We ran r2SCAN on Bi diffusion along the Σ5(310)[001] STGB in fcc Cu (remark: this method missed its lab check) and found that its barrier to bismuth migration by an interstitial or interstitialcy mechanism along [001] is 1.50 eV and its barrier to bismuth migration by an interstitial or interstitialcy mechanism along [13̄0] is 1.67 eV.